crystal & space group & functional & remark & result \\
\hline
B2 Fe1 Ni3 & Fmm2, No. 42 & r²SCAN & - & theoretical bandgap 0.0 eV \\
Ir5 Mg1 Ta4 & P4/mmm, No. 123 & r²SCAN & - & interband ε$_2$ at 0.5 eV 45; interband ε$_2$ at 0.75 eV 20; interband ε$_2$ at 1 eV 11; interband ε$_2$ at 1.25 eV 8.9; interband ε$_2$ at 1.5 eV 12; interband ε$_2$ at 2 eV 18 \\
Cs1 Nb1 Ra1 S4 & P2$_1$/m, No. 11 & r2SCAN+rVV10 & - & theoretical bandgap 2.6 eV \\
F6 K1 Na1 Ti1 & P312, No. 149 & r2SCAN shifted to the HSE06 gap & - & E$_{onset}$ (direct absorption, α = 1/μm) 7.35 eV; theoretical absorption threshold measured from the band-gap energy 0.03 eV; E$_{onset}$ (direct absorption, α = 10/μm) 7.64 eV; 589 nm absorption coefficient due to k-conserving transitions 0.00 per μm; ideal solar cell efficiency for a 0.5 μm thick absorber with direct absorption only 0.0 % \\
K2NaInI4 & P2/m & r2SCAN+rVV10 & - & energy above hull (E$_{hull}$) 34 meV/atom; cohesive energy of the solid 2.74 eV per atom; volumetric mass density 3.73 g/cm3; formation energy with SOC -1.296 eV per atom \\
B1 Cs1 K2 S3 & Pmmn, No. 59 & r2SCAN+rVV10 & - & atomic volume 30 Å^3/atom \\
La1 Mg1 Rh1 & Pnma, No. 62 & r²SCAN & - & interband ε$_2$ at 3 eV 15; interband ε$_2$ at 5 eV 6.0 \\
In2 N1 Sr6 & Fm$\bar{3}$m, No. 225 & r²SCAN & - & interband ε$_2$ at 0.5 eV 15; interband ε$_2$ at 0.75 eV 4.3; interband ε$_2$ at 1 eV 2.8; interband ε$_2$ at 1.25 eV 6.0; interband ε$_2$ at 1.5 eV 11; interband ε$_2$ at 2 eV 12 \\
C$_6$H$_{10}$N$_8$O$_5$ & P$\bar{1}$, No. 2 & r2SCAN+SOC & - & SOC-induced valence-band spin splitting 0.00 meV; valence-band spin-splitting coefficient α 0.00 eV Å; conduction-band spin splitting 0.00 meV; k-linear conduction-band spin-splitting coefficient 0.00 eV Å \\
ScNiAl3 & Pnma & r²SCAN & - & avg. Bader charge (Sc) 1.45 e; avg. Bader charge (Ni) -3.96 e; avg. Bader charge (Al) 0.84 e \\
Au1 Pd5 Se8 & F$\bar{4}$3m, No. 216 & r²SCAN & - & Pd 4d electron count per atom (filled states) 8.8; Pd 4d-band center vs. E$_F$ (occupied states) -3.71 eV; Au 5d electron count per atom (filled states) 9.5; Au 5d-band center vs. E$_F$ (occupied states) -4.29 eV; Se 4p electron count per atom (filled states) 4.3; Se 4p-band center vs. E$_F$ (occupied states) -3.83 eV \\
stannite-type CuZn$_2$InSe$_4$ & - & r²SCAN & - & mean Bader basin volume V$_{Bader}$ of Cu 15.5 Å³; mean Bader basin volume V$_{Bader}$ of Zn 14.9 Å³; mean Bader basin volume V$_{Bader}$ of In 20.8 Å³; mean Bader basin volume V$_{Bader}$ of Se 30.7 Å³ \\
In2 Pt9 Ti1 & P4/mmm, No. 123 & r²SCAN & - & position of the reflectivity dip 410 nm; dip reflectance 59 % \\
Nd1 Rb1 Se2 & R$\bar{3}$m, No. 166 & r2SCAN+rVV10 & - & shear modulus 23.7 GPa; E 59.1 GPa; ν 0.25; volumetric mass density 5.00 g/cm3; bulk modulus B 38.7 GPa; universal anisotropic index 0.74 \\
SrPdBi & P63/mmc & r2SCAN+rVV10 & - & local magnetic moment on Pd 0.06 Bohr magnetons \\
Mg1 Pd5 Se1 & P4/mmm, No. 123 & r²SCAN & - & bare plasma frequency ω$_{pl}$ 3.33 eV; Fermi-surface rms average of v$_F$ 4.33 ×10⁵ m/s; product of resistivity and mean free path 22.4 ×10⁻¹⁶ Ω m²; ħω_p,min 2.98 eV; ω$_p$,max 3.94 eV; ρ$_{0λ}$ along the best axis 20.0 ×10⁻¹⁶ Ω m² \\
Y10In3Sn3 & P-62m & r²SCAN & - & bulk modulus K 61 GPa \\
F5 Mg1 Mn1 & P$\bar{1}$, No. 2 & r2SCAN+U & - & 45 component of the elastic stiffness tensor in Voigt notation -10.5 GPa; 46 component of the elastic stiffness tensor in Voigt notation 12.3 GPa; 56 component of the elastic stiffness tensor in Voigt notation -37.3 GPa \\
Er1 Pd1 Sn1 & P$\bar{6}$2m, No. 189 & r²SCAN & - & shear modulus 48.5 GPa; E 126 GPa; ν 0.30; volumetric mass density 10.3 g/cm3; bulk modulus B 107 GPa; universal anisotropic index 0.49 \\
TaNb15 & Cmmm & r²SCAN & metallic, and in good metals electrons carry most of the heat & bulk modulus divided by modulus of rigidity 6.80; longitudinal sound velocity v$_L$ 4.83 km s⁻¹; transverse speed of sound 1.69 km s⁻¹; Debye sound velocity v$_D$ 1.92 km s⁻¹; T$_{Debye}$ 218 K; κ$_L$,min 0.66 W/m-K \\
Li1 Rb1 Se3 Ti1 & C2/c, No. 15 & r2SCAN+rVV10 & - & absolute value of eQV_zz/h at the lithium nucleus 0.042 MHz; highest NQR transition frequency for Li 0.024 MHz; electric field gradient (EFG) V$_{zz}$ at titanium nuclei 0.97 ×10²¹ V/m²; asymmetry parameter η of the Ti EFG tensor 0.50; absolute value of eQV_zz/h at the titanium nucleus 5.80 MHz; highest NQR transition frequency for Ti 1.21 MHz \\
Ho & R$\bar{3}$m, No. 166 & r²SCAN & - & spectral reflectance R(λ) at 450 nm 54 %; spectral reflectance R(λ) at 550 nm 53 %; spectral reflectance R(λ) at 633 nm 56 %; spectral reflectance R(λ) at 650 nm 56 % \\
C4H32N2O20P4Zn & P-1 & r2SCAN+rVV10 & - & theoretical minimum direct energy gap 5.81 eV \\
As1 La4 Sn1 Te2 & P2/m, No. 10 & r2SCAN+rVV10 & - & unscreened Drude plasma frequency ħω_p 3.02 eV; smallest principal Drude plasma energy ħω_p 2.95 eV; ħω of the lowest plasmon 13.73 eV; total solar absorptance of an opaque surface 66 %; visible light transmittance of a 10 nm film 46 %; width of the energy range where the principal components of Re ε differ in sign 0.00 eV \\
Br1 Fe1 I1 & P$\bar{1}$, No. 2 & r2SCAN+U+rVV10 & - & mean Bader basin volume V$_{Bader}$ of Fe 14.8 Å³; mean Bader basin volume V$_{Bader}$ of I 46.6 Å³; mean Bader basin volume V$_{Bader}$ of Br 37.9 Å³ \\
C15 Mn5 Y12 & P$\bar{6}$2m, No. 189 & r²SCAN & - & bare plasma frequency ω$_{pl}$ 1.47 eV; Fermi-surface rms average of v$_F$ 1.94 ×10⁵ m/s; product of resistivity and mean free path 48.4 ×10⁻¹⁶ Ω m²; ħω_p,min 1.22 eV; ω$_p$,max 1.86 eV; ρ$_{0λ}$ along the best axis 28.7 ×10⁻¹⁶ Ω m² \\
Co1 Mg14 O16 Zn1 & P4/mmm, No. 123 & HSE & - & largest unsigned sphere-projected magnetic moment among cobalt sites 2.61 Bohr magnetons \\
Cu2 Na2 O6 Po1 & C2/m, No. 12 & r2SCAN shifted to the HSE06 gap & - & RI (long-wavelength limit) 2.04; high-frequency dielectric constant 4.16; index of refraction n for 589 nm light 2.18; birefringence in the long-wavelength limit 0.406; birefringence at 589 nm 0.541; E$_{onset}$ (direct absorption, α = 1/μm) 2.58 eV \\
Br4 Fe1 Tl1 & Pnna, No. 52 & HSE & - & largest unsigned sphere-projected magnetic moment among iron sites 3.92 Bohr magnetons; largest unsigned sphere-projected magnetic moment among bromine sites 0.13 Bohr magnetons \\
Hf1 Ru1 Zr1 & I4mm, No. 107 & r²SCAN & - & interband ε$_2$ at 0.5 eV 73; interband ε$_2$ at 0.75 eV 35; interband ε$_2$ at 1 eV 24; interband ε$_2$ at 1.25 eV 19; interband ε$_2$ at 1.5 eV 16; interband ε$_2$ at 2 eV 21 \\
Ti6Bi2N & P-3m1 & r²SCAN & - & interband ε$_2$ averaged over 800–2500 nm 42 \\
Ba1 O6 Pt1 Te1 & P312, No. 149 & HSE & - & theoretical minimum direct energy gap 3.96 eV; theoretical fundamental gap including spin–orbit effects 3.77 eV; theoretical spin-orbit-corrected direct band-gap energy 3.77 eV \\